crystal & system & method & mean bond length ⟨Ba–F⟩ [Å] & mean Ba–OH bond distance [Å] & ⟨r(Ba–OH2)⟩ [Å] & number of hydrogen bonds accepted from the solute by outer-shell water molecules & H-bond count with outer waters (solute as acceptor) \\
\hline
[BaF(OH)(H$_2$O)$_4$](aq) & roughly pentagonal pyramidal, singlet & B3LYP-D4/C-PCM with 12 explicit outer waters & 2.607 & 2.650 & 2.793 & 8 & 5 \\